* wurtzite AlN (P63mc), Ge on Al's site next to a vacancy of Al, charge -1, spin 1/2, about Cs symmetry, nucleus: N with 4 Al at 1.88 to 1.93 Å, 2.86 Å from the atom with the most spin, mean of 2 alike: PBEsol on HSE06 geometries ¹⁴N Fermi contact hyperfine constant 3.01 MHz, axial part b of the ¹⁴N hyperfine interaction (A∥ = a_iso + 2b) 2.02 MHz, e²Qq/h (¹⁴N) 0.12 MHz, integrated spin magnetization in the atom's Voronoi volume 0.037 electrons
* the aqueous oxidation of the Si-Si bond of SiH2F-SiH3 (a cluster model of silicon) by H2O2 with NH3, 3 further explicit waters, etchant at 1 mol/L, its parts already together, multistep oxidation: ωB97M-V/C-PCM//B3LYP-D4 (remark: this method missed its lab check; the change with temperature is unreliable) base-10 logarithm of the per-bond Eyring rate in s⁻¹ at 80 °C and a pre-associated etchant concentration of 1 mol L⁻¹ 5.5
* the reaction CH3CH2OH* → CH3CH2O* + H* on Mo(110) precovered with 2.3 (EtCp) per nm², 1.75 nm² cell: rev-vdW-DF2 (remark: not checked against measurements) reaction energy for separately adsorbed reactants and products -1.75 eV
* free-standing (100) slab of polar orthorhombic (Pca21) ZrO2 with 4 cation layers, polarization along c, fluorine substituted for oxygen 2:1 on both surfaces, 2 O replaced per surface per 26 Å² cell: r2SCAN+rVV10 (remark: not checked against measurements; the bare film is only metastable) reaction energy ΔEr of the pristine film with HF, releasing H2O, per O replaced by 2 F (negative if favourable) -2.599 eV, IP − IP_bare (each from the bulk valence band edge and averaged over both faces) 1.51 eV
* reaction CCHCHCHO* + O* → CCHCHCO* + OH* on the Pt(111) surface: RPBE//rev-vdW-DF2 (remark: not checked against measurements) reaction energy for separately adsorbed reactants and products -0.88 eV
* sapphire (Al2O3), Al-site Ge next to Al-site Ge, charge -1, spin 1/2, about C1 symmetry, nucleus: Ge with 6 O at 1.90 to 2.14 Å, part of the defect and with the most spin: PBEsol on HSE06 geometries (remark: this charge is never the stable one; the isotropic part lacks core polarization) isotropic ⁷³Ge hyperfine constant -1373 MHz, ⁷³Ge dipolar hyperfine constant T (A∥ = a_iso + 2T) -2.25 MHz
* amorphous ternary oxide containing indium and gallium in a mole ratio of 1 to 1, O atom (neighbours In at 2.04 Å (which has 5 O), In at 2.10 Å (6 O), In at 2.11 Å (6 O)), quenched sample no. 5, free of defects, convolved with a 1 eV broadening function, energies calibrated on the observed peak of ZnO: LAK with a full core hole on r2SCAN geometries (remark: such values missed their lab check; a learned potential made the glass) O K-edge XANES onset energy at σ = 0.25 Mb 531.63 eV, centre of gravity of the oxygen K-edge X-ray absorption spectrum over 528–548 eV 538.35 eV, O K-edge XANES peak energy (peak 1 of 3) 533.3 eV, energy of the 2nd of 3 peaks in the O K-edge XANES 537.9 eV, O K-edge photoabsorption peak location (no. 3 of 3) 546.1 eV
* manganese adatom on aluminum (110): r2SCAN+rVV10 (remark: the adatom is metastable, as it's lower once it enters or rearranges the surface) energy change upon incorporation by exchange with a surface atom -0.517 eV
* one Zr atom on free-standing monolayer 1H-MoS2 with O in place of both S atoms of one column: r2SCAN+rVV10 (remark: this method missed its lab check) transition-state energy for penetration relative to the free atom -1.52 eV, transition-state energy for passing through the sheet, relative to bulk Zr 4.44 eV, energy difference between the penetration transition state and an adatom on the pristine sheet, positive if the transition state is higher 1.44 eV
* Pt(111)/w-AlN(0001)/Pt(111) capacitor in short circuit, 8 cation planes thick, fcc Pt strained to fit the film, abrupt single-domain model, with 1/3 N removed for each outermost cation at its top interface: PBEsol with a finer k-mesh on r2SCAN+rVV10 geometries (remark: not checked against measurements; an electrode reconstructed) up-polarity energy with respect to down polarity 0.73 J/m²
* dissociation of adsorbed Ir(C2H4)2(acac) into adsorbed Ir(C2H4)2 and adsorbed acetylacetonate on the (100) surface of Ir, acac: acetylacetonate: harmonic transition-state theory on rev-vdW-DF2 (remark: this method missed its lab check on barriers; a bond is so stretched that an adsorbate may be little more than its pieces; it probably has a faster way to split; DFT didn't follow the whole path) common logarithm of the rate constant of the back reaction in s⁻¹ per site, at 300 °C and unit coverages 0.3
* amorphous SiO2 with 4.1 OH/nm², band of the Si-O stretch of O bonded to Mo and Si (mixed with the Si-O stretch of OH bonded to Si; 2 modes per cell) at the reacting site after the step O-H* + (O)2MoCl3* → (O)3MoCl2* + HCl (earlier: MoCl5 binds at O-H and loses Cl as HCl, then the grafted group loses Cl as HCl to another O-H), in-plane cell area of 1.5 nm²: rev-vdW-DF2 (remark: not checked against measurements; one small patch, and a learned potential made the glass; the product may have lower forms) integrated IR absorption intensity per cell, polarised along the surface normal 55 km/mol
* HfO2(-111) (monoclinic, fluorinated, F coverage 18.3 nm⁻²), Zn atom (bonded to 2 C) of intact adsorbed ZnEt2, coverage 0.76 × 10¹⁴ cm⁻²: HSE06 ΔSCF on r2SCAN+rVV10 geometries (remark: not checked against measurements; the surface is metastable, as it has a lower form; a bond of the surface opens) ΔEB(Zn 2p3/2) relative to Zn bonded to 2 C in gas-phase DEZ -0.30 eV
* near-interface V_O, amorphous SiO2 on 1L MoS2, 3.2 Å from interface 2 in a-SiO2, coordinated by 2 Si: TASK (remark: one site in one model; one charge is only metastable; the same calculation in HSE06 missed its lab check) CTL (+1/0) referenced to the VBM of single-layer MoS2 -1.24 eV
* lone cesium atom on a free-standing one-layer 1T-ZrS2 membrane with one missing S atom in the top face, at its adsorption site for approach from above, sheet supercell of 47 atoms: HSE06+rVV10 on r2SCAN+rVV10 geometries (remark: the spin state depends on the k-mesh) top filled electronic level, measured from the vacuum level on the side where the atom sits -4.31 eV, LUMO energy referenced to vacuum at the atom-bearing face -4.02 eV
* Au (Fm-3m), free-standing 0.71 nm thick (111) film, 3 atomic layers, with 6.8 Cl atoms/nm² adsorbed in an ordered layer on the top face: PBEsol on rescaled r2SCAN geometries N(EF) per atom of the conductor 0.463 states/(eV atom)